Computed values

When SrNi2Rh3 (P6/mmm, hexagonal) is calculated with r2SCAN, the shortest Ni–Rh bond length is 2.51 angstrom and the shortest Sr–Ni bond length is 3.05 angstrom.
We ran r2SCAN shifted to the HSE06 gap on Ca3Gd4O9 (R3) and found that its no(589 nm) is 1.93 and its n (E ∥ c, λ = 589 nm) is 1.92.
We ran r2SCAN on Sc3Zr13 (Amm2, orthorhombic) and found that its Sc 3d projected DOS at the Fermi level (states/eV per Sc atom) is 0.55 and its Zr 4d projected DOS at the Fermi level (states/eV per Zr atom) is 0.66.
We ran r2SCAN on Ba2In6Sn3 (P-62m, hexagonal) and found that its average net Bader charge per Ba atom is 1.25 e, its average net Bader charge per In atom is -0.06 e and its average net Bader charge per Sn atom is -0.72 e.
We ran r2SCAN on Mg8Cu2Au (C2/m) and found that its hyperbolic window width is 0.00 eV and its average interband contribution to Im(ε) in the 800–2500 nm range is 45.
When NpHI6 (C2/m, monoclinic) is calculated with r2SCAN+rVV10, the net magnetic moment μ is 0.0 μB/atom.
We ran r2SCAN on Sn-119 Moessbauer spectrometry of Ca5Al2Sn5 (C2/m, monoclinic) and found that its average isomer shift relative to CaSnO3 or SnO2 is 2.02 mm/s.
When Ir2NiGa (Fm-3m, cubic) is calculated with r2SCAN, the modulus of the Ir atomic spin moment with SO coupling is 0.44 μ_B, the modulus of the Ni atomic spin moment with SO coupling is 1.08 μ_B and the net spin moment μS from a spin-orbit calculation is 1.92 μB per formula unit.
When Pd2Cu2Au3 (C2/m, monoclinic) is calculated with r2SCAN, the absorption cross section per unit volume of a small sphere in water from 400 to 700 nm is 21 μm²/μm³ and the absorption cross section per unit volume of a small sphere in water from 700 to 1350 nm is 5.1 μm²/μm³.
When Cs4CoCl6 (Cc) is calculated with r2SCAN+U+rVV10, the energy above the convex hull is 66 meV per atom and the density is 3.31 g/cm3.
When CaVRh2 (P4/mmm) is calculated with r2SCAN, the volume dependence of the magnetic moment, ∂ln m/∂ln V is -0.99 and the incompressibility K is 123 GPa.
We ran r2SCAN on CuScS2 (C2/m, monoclinic) and found that its avg. Bader vol. (Cu) is 13.8 Å^3, its avg. Bader vol. (Sc) is 10.1 Å^3 and its avg. Bader vol. (S) is 25.8 Å^3.
When Ba2Ir2Zn3Ga (Cm, monoclinic) is calculated with r2SCAN, the hyperbolic window width is 0.00 eV and the average interband contribution to Im(ε) in the 800–2500 nm range is 29.
When BaAgMgCl6 (C2) is calculated with HSE06, the calculated energy band gap is 1.5 eV.
We ran r2SCAN+rVV10 shifted to the HSE06 gap on ordered La2Se2.5S0.5 (Immm, orthorhombic) and found that its long-wavelength limit of the optical refractive index n∞ is 2.52, its ion-clamped dielectric constant is 6.36, its refractive index at 589 nm is 2.76, its Δn (long-wavelength limit) is 0.041, its birefringence at a wavelength of 589 nm is 0.086 and its threshold energy for direct absorption of 1 per micrometer is 2.28 eV.
When Zr4ZnC2S (P-6m2, hexagonal) is calculated with r2SCAN, the zirconium 4d occupation number per atom is 3.0, the mean energy of the filled zirconium 4d states measured from the Fermi level is -2.75 eV, the zinc 3d occupation number per atom is 9.9, the mean energy of the filled zinc 3d states measured from the Fermi level is -6.72 eV, the carbon 2p occupation number per atom is 3.3 and the mean energy of the filled carbon 2p states measured from the Fermi level is -3.21 eV.